Calculations on the (10-11) surface of Au3In3Sn (R-3) (13.1 Å film) with r²SCAN yield a mean distance to the closest neighbouring atom of 2.766 Å, a slab thickness between the outermost nuclei of 11.81 Å and a shortest interatomic distance of 2.730 Å.